Calculated properties

Calculations on P substituting for C in rock-salt TaC in Fm-3m (1 in 16) with GGA-PBE (remark: doubtful: it includes the strain energy of another functional's geometry) yield a substitution energy E_sub of 1.84 eV.
Calculations on a Si-for-In substitution in corundum-type In2O3 in R-3c, rhombohedral (1 in 12) with PET-OMat-S (machine-learned potential) yield a substitution energy E_sub of -1.13 eV.
Calculations on a Ga-for-Sb substitution (6-fold site) in calcium antimonide CaSb2 in P21/m, monoclinic (1 in 16) with optB86b-vdW (remark: doubtful: it includes the strain energy of another functional's geometry) yield a substitution energy E_sub of 0.39 eV.
With DFT-LDA, we obtain for a Bi-for-Ge substitution (site 2 of 2) in ordered Ge2.5Si0.5N4 in I-4, tetragonal (1 in 10) (remark: doubtful: it includes the strain energy of another functional's geometry) a substitution energy E_sub of 4.62 eV.